Computed values

cubic KBaBi (F-43m, No. 216)
functional: GGA-PBEsol
remark: doubtful
mh* (harmonic average over directions): 0.983 mₑ